DFT results

tetragonal AlGeRu2 (space group P4/mmm, #123) was studied in DFT-PBEsol (remark: doubtful: it includes the strain energy of another functional's geometry), where its energy of mixing from RuGe and RuAl in the Pm-3m structure equals -38.85 meV/atom.